Relaxed structures from a DFT study of trifluoroacetylacetone (enol) adsorbed on bare monoclinic ZrO2(-111)

They can include metastable forms and reference structures, such as a clean host or a free molecule. Learned potentials proposed many of the starting structures, and made any amorphous part.

A slab (C5F3H5O74Zr36), relaxed in r2SCAN+rVV10 with the first 36 atoms held:
123
Lattice="11.9703 0 0 -4.9808 11.1149 0 0 0 30" pbc="T T F"
O 8.003 3.232 5
O 2.352 6.937 5
O -3.298 10.642 5
O 10.682 0.442 5.446
O 5.032 4.147 5.446
O -0.619 7.852 5.446
O 4.436 0.532 5.537
O -1.214 4.237 5.537
O 5.106 7.942 5.537
O 8.232 0.659 5.926
Zr 9.528 2.347 5.899
O 2.582 4.364 5.926
Zr 3.877 6.052 5.899
O -3.069 8.069 5.926
Zr -1.773 9.757 5.899
O 1.8 2.027 6.142
O 8.12 5.732 6.142
O 2.47 9.437 6.142
Zr 3.832 2.599 6.155
Zr -1.819 6.304 6.155
Zr 4.501 10.009 6.155
Zr 6.307 0.128 6.431
Zr 0.589 0.353 6.428
Zr 0.657 3.833 6.431
Zr 6.909 4.058 6.428
Zr 6.976 7.538 6.431
Zr 1.258 7.763 6.428
O 5.876 2.143 6.948
O 0.226 5.848 6.948
O 6.546 9.553 6.948
O -0.562 2.257 7.149
O 5.758 5.962 7.149
O 0.108 9.667 7.149
O 8.593 3.098 7.498
O 2.943 6.803 7.498
O -2.708 10.508 7.498
O 3.773 2.955 8.135
O -1.891 6.639 8.143
O 4.445 10.353 8.142
O 6.696 0.206 8.511
O 1.031 3.903 8.521
O 7.365 7.629 8.511
O 0.249 0.305 8.739
O 6.562 4.007 8.734
O 0.914 7.718 8.733
Zr 5.537 2.066 9.048
Zr -0.122 5.788 9.085
Zr 6.217 9.471 9.052
O 4.255 0.473 9.201
O 4.919 7.888 9.213
Zr -0.285 2.287 9.313
O -1.39 4.167 9.293
Zr 6.053 6.005 9.28
Zr 0.394 9.696 9.288
Zr 8.605 3.598 9.505
Zr 2.963 7.297 9.521
Zr -2.678 10.999 9.488
O 9.718 1.717 9.558
O 4.105 5.425 9.591
O -1.568 9.151 9.572
Zr 2.804 3.855 9.744
Zr 8.453 0.121 9.754
Zr -2.83 7.534 9.791
O 1.801 1.885 10.078
O 8.092 5.593 10.083
O 2.454 9.288 10.082
O 7.287 1.967 10.299
O 1.666 5.683 10.272
O -3.999 9.392 10.312
O 4.565 2.941 10.664
O -1.09 6.725 10.657
O 5.264 10.386 10.677
O 6.06 6.539 11.294
O 0.411 10.194 11.314
O -0.29 2.563 11.381
O 8.892 3.6 11.635
O -2.408 11.069 11.636
O 3.236 7.314 11.677
O 2.452 3.732 11.842
O 8.115 0.035 11.855
O -3.181 7.475 11.901
Zr 1.526 1.761 12.257
Zr 2.108 9.211 12.347
Zr 7.663 2.027 12.381
Zr 7.704 5.558 12.361
Zr 1.998 5.726 12.42
Zr -3.615 9.483 12.4
O -0.018 5.132 12.487
Zr 4.516 3.303 12.643
O 6.539 3.859 12.623
O 0.891 7.528 12.627
Zr 5.195 10.715 12.659
O 0.27 0.194 12.809
Zr -1.329 3.579 12.833
Zr -1.146 6.971 12.758
O 5.768 1.526 12.931
Zr 5.11 7.263 12.891
O 6.423 8.957 12.865
Zr -0.505 10.928 12.93
O 3.957 5.327 13.22
O 3.314 1.731 13.341
O 9.553 1.654 13.274
O -2.422 5.409 13.294
O -1.755 9.134 13.289
O 3.98 9.163 13.346
O 6.627 6.375 13.799
O 1.026 10.04 13.8
O 0.559 2.849 13.854
C 0.477 3.692 14.948
O -0.437 6.5 14.862
O -0.919 4.033 15.017
C 1.341 4.944 14.977
H -0.988 5.047 15.06
C 0.811 6.214 15.145
H 1.404 8.274 15.21
H 2.346 4.786 15.352
H 2.714 7.112 15.633
C 1.645 7.327 15.695
F 2.052 2.43 16.203
C 0.773 2.844 16.209
F -0.008 1.76 16.255
H 1.394 7.431 16.756
F 0.57 3.548 17.33

A slab (C5F3H5O74Zr36), relaxed in r2SCAN+rVV10 with the first 36 atoms held:
123
Lattice="11.9703 0 0 -4.9808 11.1149 0 0 0 30" pbc="T T F"
O 8.003 3.232 5
O 2.352 6.937 5
O -3.298 10.642 5
O 10.682 0.442 5.446
O 5.032 4.147 5.446
O -0.619 7.852 5.446
O 4.436 0.532 5.537
O -1.214 4.237 5.537
O 5.106 7.942 5.537
O 8.232 0.659 5.926
Zr 9.528 2.347 5.899
O 2.582 4.364 5.926
Zr 3.877 6.052 5.899
O -3.069 8.069 5.926
Zr -1.773 9.757 5.899
O 1.8 2.027 6.142
O 8.12 5.732 6.142
O 2.47 9.437 6.142
Zr 3.832 2.599 6.155
Zr -1.819 6.304 6.155
Zr 4.501 10.009 6.155
Zr 6.307 0.128 6.431
Zr 0.589 0.353 6.428
Zr 0.657 3.833 6.431
Zr 6.909 4.058 6.428
Zr 6.976 7.538 6.431
Zr 1.258 7.763 6.428
O 5.876 2.143 6.948
O 0.226 5.848 6.948
O 6.546 9.553 6.948
O -0.562 2.257 7.149
O 5.758 5.962 7.149
O 0.108 9.667 7.149
O 8.593 3.098 7.498
O 2.943 6.803 7.498
O -2.708 10.508 7.498
O 3.767 2.933 8.129
O -1.877 6.657 8.14
O 4.441 10.373 8.144
O 6.693 0.199 8.519
O 1.036 3.92 8.502
O 7.364 7.624 8.515
O 0.241 0.3 8.736
O 6.564 4.01 8.734
O 0.916 7.72 8.737
Zr -0.118 5.769 9.048
Zr 5.563 2.063 9.056
Zr 6.2 9.487 9.056
O -1.406 4.18 9.217
O 4.926 7.88 9.206
O 4.266 0.466 9.268
Zr -0.272 2.293 9.284
Zr 6.048 5.994 9.288
Zr 0.386 9.702 9.319
Zr 8.605 3.589 9.537
Zr 2.972 7.297 9.483
Zr -2.687 11.009 9.51
O 9.756 1.724 9.608
O 4.083 5.437 9.571
O -1.575 9.129 9.579
Zr 2.797 3.834 9.733
Zr 8.456 0.155 9.785
Zr -2.855 7.533 9.76
O 1.787 1.881 10.061
O 8.103 5.588 10.079
O 2.467 9.296 10.076
O 7.309 1.974 10.288
O 1.646 5.686 10.284
O -4.002 9.392 10.307
O 4.565 3.012 10.611
O -1.068 6.669 10.671
O 5.228 10.346 10.682
O -0.214 2.856 11.285
O 6.064 6.472 11.321
O 0.391 10.04 11.384
O 3.252 7.344 11.622
O 8.854 3.639 11.701
O -2.362 11.044 11.67
O 2.471 3.76 11.833
O 8.087 0.019 11.893
O -3.185 7.449 11.86
Zr 2.208 9.149 12.246
Zr 1.416 1.856 12.369
Zr 7.758 5.512 12.38
Zr 2.032 5.76 12.369
Zr -3.62 9.452 12.39
Zr 7.674 2.04 12.514
O 0.247 0.155 12.61
O 5.639 1.455 12.558
Zr 4.501 3.291 12.591
O 6.509 3.838 12.709
Zr -1.126 7.003 12.652
O 0.934 7.567 12.733
Zr 5.201 10.708 12.68
Zr -1.191 3.547 12.882
O 0.117 5.244 12.872
Zr 5.152 7.224 12.931
O 6.454 8.931 12.934
Zr -0.612 11.015 12.884
O 9.719 1.628 13.047
O 3.895 5.385 13.262
O -1.751 9.063 13.304
O 3.978 9.097 13.344
O 3.286 1.783 13.355
O -2.325 5.462 13.35
O 0.341 2.672 13.794
O 6.671 6.346 13.819
O 1.11 10.017 13.845
O 7.45 1.701 14.61
H 5.502 1.116 15.09
F 10.251 0.137 15.236
O 4.99 0.292 15.19
C 1.008 10.329 15.206
C 7.937 0.771 15.4
H -0.583 8.943 15.561
F 9.804 2.208 15.804
C 2.321 10.763 15.776
C 9.358 0.962 15.925
H 1.045 8.313 15.904
C 0.394 9.185 15.981
H 2.807 10.085 16.463
H 0.282 9.456 17.03
F 9.493 0.596 17.202

A slab (C5F3H5O74Zr36), relaxed in r2SCAN+rVV10 with the first 36 atoms held:
123
Lattice="11.9703 0 0 -4.9808 11.1149 0 0 0 30" pbc="T T F"
O 8.003 3.232 5
O 2.352 6.937 5
O -3.298 10.642 5
O 10.682 0.442 5.446
O 5.032 4.147 5.446
O -0.619 7.852 5.446
O 4.436 0.532 5.537
O -1.214 4.237 5.537
O 5.106 7.942 5.537
O 8.232 0.659 5.926
Zr 9.528 2.347 5.899
O 2.582 4.364 5.926
Zr 3.877 6.052 5.899
O -3.069 8.069 5.926
Zr -1.773 9.757 5.899
O 1.8 2.027 6.142
O 8.12 5.732 6.142
O 2.47 9.437 6.142
Zr 3.832 2.599 6.155
Zr -1.819 6.304 6.155
Zr 4.501 10.009 6.155
Zr 6.307 0.128 6.431
Zr 0.589 0.353 6.428
Zr 0.657 3.833 6.431
Zr 6.909 4.058 6.428
Zr 6.976 7.538 6.431
Zr 1.258 7.763 6.428
O 5.876 2.143 6.948
O 0.226 5.848 6.948
O 6.546 9.553 6.948
O -0.562 2.257 7.149
O 5.758 5.962 7.149
O 0.108 9.667 7.149
O 8.593 3.098 7.498
O 2.943 6.803 7.498
O -2.708 10.508 7.498
O 3.773 2.963 8.139
O -1.887 6.642 8.127
O 4.443 10.358 8.144
O 6.699 0.209 8.517
O 1.039 3.9 8.517
O 7.354 7.629 8.503
O 0.248 0.312 8.74
O 6.563 4.007 8.732
O 0.913 7.718 8.732
Zr 5.535 2.074 9.047
Zr -0.089 5.772 9.057
Zr 6.203 9.475 9.052
O 4.258 0.473 9.198
O 4.917 7.885 9.231
Zr -0.285 2.291 9.324
O -1.383 4.17 9.271
Zr 6.051 6.001 9.284
Zr 0.399 9.698 9.291
Zr 8.615 3.606 9.505
Zr 2.954 7.287 9.54
Zr -2.675 11.003 9.482
O 9.725 1.721 9.583
O 4.109 5.428 9.605
O -1.566 9.147 9.574
Zr -2.855 7.543 9.734
Zr 8.451 0.12 9.764
Zr 2.8 3.869 9.769
O 1.804 1.888 10.078
O 8.101 5.593 10.061
O 2.457 9.281 10.088
O 7.302 1.985 10.301
O 1.658 5.683 10.27
O -4.002 9.395 10.291
O -1.1 6.719 10.601
O 4.565 2.943 10.664
O 5.258 10.38 10.678
O 6.094 6.539 11.3
O 0.42 10.198 11.316
O -0.27 2.617 11.394
O -2.39 11.059 11.626
O 8.937 3.655 11.665
O 3.22 7.309 11.719
O -3.182 7.464 11.842
O 8.11 0.032 11.858
O 2.452 3.74 11.871
Zr 1.551 1.745 12.242
Zr 7.683 2.042 12.374
Zr 7.738 5.564 12.379
Zr 2.111 9.21 12.375
Zr -3.615 9.474 12.378
O -0.037 5.151 12.5
Zr 2.008 5.731 12.538
Zr 4.536 3.302 12.644
O 6.571 3.862 12.617
Zr -1.15 6.988 12.585
O 0.842 7.552 12.636
O 0.276 0.178 12.738
Zr 5.197 10.716 12.662
O 5.792 1.523 12.937
Zr -1.295 3.605 12.878
Zr 5.128 7.25 12.892
O 6.44 8.951 12.874
Zr -0.491 10.932 12.931
O 9.556 1.658 13.241
O 4.069 5.298 13.167
O 3.326 1.713 13.339
O -1.751 9.094 13.258
O 3.996 9.163 13.35
O -2.365 5.481 13.385
O 6.663 6.377 13.81
O 1.022 10.039 13.816
O 0.539 2.725 13.864
O 1.663 5.558 14.558
C 0.373 2.938 15.208
O -0.951 3.622 15.22
F 11.06 0.903 15.405
C 2.007 4.851 15.607
H -0.863 4.454 15.701
F 1.218 0.797 15.783
H 4.001 5.528 15.849
C 0.131 1.577 15.917
C 1.432 3.669 15.953
C 3.087 5.462 16.447
H 2.802 6.481 16.718
H 1.777 3.2 16.863
F -0.108 1.733 17.225
H 3.289 4.89 17.351

A slab (C5F3H5O74Zr36), relaxed in r2SCAN+rVV10 with the first 36 atoms held:
123
Lattice="11.9703 0 0 -4.9808 11.1149 0 0 0 30" pbc="T T F"
O 8.003 3.232 5
O 2.352 6.937 5
O -3.298 10.642 5
O 10.682 0.442 5.446
O 5.032 4.147 5.446
O -0.619 7.852 5.446
O 4.436 0.532 5.537
O -1.214 4.237 5.537
O 5.106 7.942 5.537
O 8.232 0.659 5.926
Zr 9.528 2.347 5.899
O 2.582 4.364 5.926
Zr 3.877 6.052 5.899
O -3.069 8.069 5.926
Zr -1.773 9.757 5.899
O 1.8 2.027 6.142
O 8.12 5.732 6.142
O 2.47 9.437 6.142
Zr 3.832 2.599 6.155
Zr -1.819 6.304 6.155
Zr 4.501 10.009 6.155
Zr 6.307 0.128 6.431
Zr 0.589 0.353 6.428
Zr 0.657 3.833 6.431
Zr 6.909 4.058 6.428
Zr 6.976 7.538 6.431
Zr 1.258 7.763 6.428
O 5.876 2.143 6.948
O 0.226 5.848 6.948
O 6.546 9.553 6.948
O -0.562 2.257 7.149
O 5.758 5.962 7.149
O 0.108 9.667 7.149
O 8.593 3.098 7.498
O 2.943 6.803 7.498
O -2.708 10.508 7.498
O 3.782 2.97 8.123
O -1.871 6.676 8.138
O 4.441 10.382 8.146
O 6.703 0.208 8.516
O 1.04 3.926 8.5
O 7.365 7.629 8.513
O 0.237 0.304 8.733
O 6.56 4.009 8.749
O 0.923 7.728 8.732
Zr -0.118 5.771 9.044
Zr 5.569 2.064 9.058
Zr 6.197 9.49 9.052
O 4.255 0.463 9.182
O -1.411 4.187 9.19
O 4.919 7.88 9.178
Zr -0.277 2.304 9.278
Zr 6.056 5.998 9.305
Zr 0.382 9.709 9.286
Zr 8.599 3.598 9.549
Zr 2.978 7.307 9.49
Zr -2.686 11.023 9.498
O 9.758 1.732 9.62
O 4.106 5.427 9.638
O -1.561 9.135 9.608
Zr 2.795 3.827 9.729
Zr 8.453 0.174 9.792
Zr -2.86 7.536 9.761
O 1.776 1.892 10.049
O 8.114 5.6 10.08
O 2.458 9.307 10.092
O 7.304 1.975 10.316
O 1.653 5.7 10.28
O -4.004 9.397 10.299
O 4.485 2.861 10.625
O -1.066 6.666 10.663
O 5.223 10.343 10.687
O -0.183 2.921 11.268
O 6.128 6.612 11.305
O 0.428 10.211 11.332
O 3.277 7.372 11.628
O -2.356 11.059 11.628
O 8.923 3.655 11.683
O 2.483 3.786 11.842
O 8.108 0.08 11.904
O -3.168 7.478 11.871
O 6.436 3.92 12.272
Zr 2.211 9.211 12.256
Zr 1.432 1.877 12.355
Zr 7.775 5.509 12.406
Zr 2.055 5.789 12.357
Zr -3.611 9.479 12.37
O 0.258 0.182 12.579
Zr 7.712 2.102 12.567
Zr 4.511 3.329 12.579
Zr -1.1 7.058 12.628
O 0.936 7.652 12.661
Zr 5.213 10.745 12.673
Zr -0.591 11.029 12.833
O 5.724 1.556 12.875
Zr -1.163 3.591 12.865
O 0.166 5.307 12.913
Zr 5.169 7.27 12.904
O 6.475 8.969 12.986
O 9.806 1.66 13.072
O 3.294 1.743 13.332
O 3.921 5.398 13.251
O -2.261 5.528 13.326
O -1.712 9.138 13.275
O 3.976 9.138 13.329
O 0.372 2.703 13.784
O 6.647 6.322 13.828
O 1.04 10.099 13.895
O 8.008 3.636 14.247
H 1.615 10.73 14.366
O 7.795 0.941 14.568
F 5.207 10.734 15.409
C 8.372 3.642 15.467
C 8.483 1.214 15.594
H 9.301 5.51 15.747
H 7.569 5.546 15.896
C 8.741 2.456 16.135
C 8.451 4.957 16.158
C 4.159 11.101 16.226
F 3.334 10.06 16.295
H 9.226 2.525 17.096
H 8.562 4.849 17.234
F 9.659 0.199 17.433

A slab (C5F3H5O74Zr36), relaxed in r2SCAN+rVV10 with the first 36 atoms held:
123
Lattice="11.9703 0 0 -4.9808 11.1149 0 0 0 30" pbc="T T F"
O 8.003 3.232 5
O 2.352 6.937 5
O -3.298 10.642 5
O 10.682 0.442 5.446
O 5.032 4.147 5.446
O -0.619 7.852 5.446
O 4.436 0.532 5.537
O -1.214 4.237 5.537
O 5.106 7.942 5.537
O 8.232 0.659 5.926
Zr 9.528 2.347 5.899
O 2.582 4.364 5.926
Zr 3.877 6.052 5.899
O -3.069 8.069 5.926
Zr -1.773 9.757 5.899
O 1.8 2.027 6.142
O 8.12 5.732 6.142
O 2.47 9.437 6.142
Zr 3.832 2.599 6.155
Zr -1.819 6.304 6.155
Zr 4.501 10.009 6.155
Zr 6.307 0.128 6.431
Zr 0.589 0.353 6.428
Zr 0.657 3.833 6.431
Zr 6.909 4.058 6.428
Zr 6.976 7.538 6.431
Zr 1.258 7.763 6.428
O 5.876 2.143 6.948
O 0.226 5.848 6.948
O 6.546 9.553 6.948
O -0.562 2.257 7.149
O 5.758 5.962 7.149
O 0.108 9.667 7.149
O 8.593 3.098 7.498
O 2.943 6.803 7.498
O -2.708 10.508 7.498
O 3.774 2.944 8.139
O -1.878 6.674 8.141
O 4.449 10.377 8.126
O 6.685 0.216 8.517
O 1.047 3.923 8.507
O 7.371 7.619 8.513
O 0.238 0.301 8.739
O 6.569 4.016 8.733
O 0.912 7.723 8.741
Zr -0.115 5.784 9.043
Zr 5.539 2.071 9.053
Zr 6.227 9.473 9.054
O -1.405 4.183 9.168
O 4.927 7.874 9.177
O 4.254 0.471 9.258
Zr -0.272 2.296 9.28
Zr 6.049 5.999 9.288
Zr 0.381 9.718 9.338
Zr 8.623 3.621 9.515
Zr 2.975 7.302 9.483
Zr -2.699 10.993 9.529
O 9.756 1.726 9.628
O 4.09 5.431 9.585
O -1.562 9.134 9.602
Zr 8.457 0.142 9.727
Zr 2.802 3.84 9.751
Zr -2.86 7.551 9.784
O 1.784 1.884 10.064
O 8.106 5.601 10.088
O 2.46 9.297 10.057
O 7.303 1.99 10.288
O 1.652 5.696 10.288
O -4.001 9.388 10.307
O 5.174 10.288 10.634
O 4.586 2.982 10.661
O -1.084 6.649 10.668
O -0.221 2.917 11.272
O 6.071 6.504 11.313
O 0.445 10.149 11.396
O 3.28 7.363 11.622
O 8.911 3.638 11.656
O -2.362 11.037 11.693
O 8.121 0.048 11.833
O 2.47 3.775 11.839
O -3.201 7.48 11.89
Zr 2.199 9.175 12.24
O 0.144 0.216 12.326
Zr 1.416 1.847 12.309
Zr 7.675 2.057 12.367
Zr 7.773 5.549 12.383
Zr 2.05 5.768 12.37
Zr -3.595 9.494 12.489
Zr 4.524 3.314 12.649
Zr -1.105 7.011 12.644
Zr 5.18 10.729 12.599
O 6.561 3.866 12.689
O 0.956 7.574 12.683
O 5.747 1.508 12.85
Zr -1.184 3.572 12.885
O 0.152 5.232 12.936
Zr 5.159 7.266 12.912
O 6.426 8.985 12.907
Zr -0.617 11 12.992
O -1.563 8.981 13.154
O 9.549 1.655 13.267
O 3.287 1.796 13.255
O 3.916 5.393 13.262
O -2.324 5.45 13.354
O 3.974 9.147 13.352
O 0.303 2.595 13.782
O 6.677 6.389 13.813
O 1.183 10.084 13.847
O -3.317 10.458 14.434
H 1.293 10.049 14.799
H 11.302 0.816 15.104
O 4.2 0.149 15.161
C 1.257 0.055 15.396
F 4.729 2.941 15.513
H 6.365 10.177 15.494
C 11.771 0.04 15.728
C 3.498 0.938 15.858
C 2.138 0.906 16.098
C 4.324 2.071 16.489
H 11.576 0.298 16.768
H 1.719 1.602 16.809
F 5.436 1.602 17.062
F 3.66 2.792 17.393

A slab (C5F3H5O74Zr36), relaxed in r2SCAN+rVV10 with the first 36 atoms held:
123
Lattice="11.9703 0 0 -4.9808 11.1149 0 0 0 30" pbc="T T F"
O 8.003 3.232 5
O 2.352 6.937 5
O -3.298 10.642 5
O 10.682 0.442 5.446
O 5.032 4.147 5.446
O -0.619 7.852 5.446
O 4.436 0.532 5.537
O -1.214 4.237 5.537
O 5.106 7.942 5.537
O 8.232 0.659 5.926
Zr 9.528 2.347 5.899
O 2.582 4.364 5.926
Zr 3.877 6.052 5.899
O -3.069 8.069 5.926
Zr -1.773 9.757 5.899
O 1.8 2.027 6.142
O 8.12 5.732 6.142
O 2.47 9.437 6.142
Zr 3.832 2.599 6.155
Zr -1.819 6.304 6.155
Zr 4.501 10.009 6.155
Zr 6.307 0.128 6.431
Zr 0.589 0.353 6.428
Zr 0.657 3.833 6.431
Zr 6.909 4.058 6.428
Zr 6.976 7.538 6.431
Zr 1.258 7.763 6.428
O 5.876 2.143 6.948
O 0.226 5.848 6.948
O 6.546 9.553 6.948
O -0.562 2.257 7.149
O 5.758 5.962 7.149
O 0.108 9.667 7.149
O 8.593 3.098 7.498
O 2.943 6.803 7.498
O -2.708 10.508 7.498
O 3.772 2.97 8.137
O -1.884 6.658 8.137
O 4.446 10.354 8.142
O 6.698 0.209 8.51
O 1.037 3.906 8.516
O 7.367 7.628 8.511
O 0.249 0.304 8.737
O 6.562 4.011 8.738
O 0.915 7.72 8.737
Zr 5.535 2.071 9.045
Zr -0.11 5.785 9.078
Zr 6.214 9.467 9.051
O 4.25 0.476 9.178
O 4.916 7.886 9.212
Zr -0.286 2.289 9.288
O -1.391 4.166 9.25
Zr 6.053 6.011 9.293
Zr 0.398 9.7 9.29
Zr 8.608 3.602 9.502
Zr 2.959 7.295 9.533
Zr -2.676 11.006 9.485
O 9.724 1.715 9.564
O 4.108 5.428 9.611
O -1.558 9.15 9.601
Zr 8.452 0.122 9.754
Zr 2.796 3.864 9.76
Zr -2.825 7.527 9.784
O 1.788 1.896 10.073
O 8.102 5.595 10.079
O 2.455 9.29 10.087
O 7.288 1.972 10.297
O 1.664 5.685 10.28
O -3.996 9.386 10.307
O 4.544 2.925 10.664
O -1.106 6.666 10.651
O 5.261 10.374 10.676
O 6.096 6.572 11.302
O 0.433 10.259 11.303
O -0.284 2.633 11.355
O 8.928 3.601 11.62
O -2.407 11.097 11.619
O 3.248 7.329 11.705
O 8.124 0.053 11.857
O 2.426 3.744 11.876
O -3.147 7.471 11.916
Zr 1.523 1.77 12.252
Zr 7.674 2.043 12.378
Zr 7.743 5.558 12.36
Zr 2.102 9.228 12.355
Zr -3.618 9.497 12.383
Zr 2.03 5.76 12.472
O 0.859 7.571 12.523
Zr 4.533 3.312 12.635
O 6.564 3.868 12.581
O 0.026 5.147 12.62
Zr -1.137 6.966 12.745
Zr 5.189 10.717 12.656
O 0.256 0.209 12.753
Zr -1.285 3.573 12.819
Zr 5.142 7.257 12.927
O 6.438 8.972 12.914
Zr -0.512 10.953 12.913
O 5.785 1.545 12.972
O 4.071 5.302 13.111
O 9.557 1.68 13.295
O -2.372 5.358 13.341
O -1.78 9.208 13.281
O 3.981 9.185 13.337
O 3.295 1.744 13.359
O 6.693 6.372 13.799
O 0.99 10.026 13.811
O 0.393 2.724 13.918
H 0.893 3.341 14.465
O 1.812 5.759 14.63
O -0.682 7.073 14.865
F 4.343 7.143 15.386
C 2.057 6.534 15.61
C -0.098 7.742 15.746
H -1.818 8.974 15.992
F 3.914 5.15 16.16
C 3.481 6.405 16.173
C 1.236 7.476 16.173
H -0.255 9.771 16.333
C -0.834 8.85 16.432
H 1.627 8.072 16.985
F 3.623 6.887 17.408
H -0.922 8.634 17.5
